First-principles data

Crystal & Symmetry & Method & Real part ε1 of the complex permittivity for 633 nm light & Imaginary part of the dielectric function at 633 nm \\
\hline
zirconium vanadium sulfide (ZrVS4) & C2/m & r²SCAN+rVV10 & 9.6 & 9.1 \\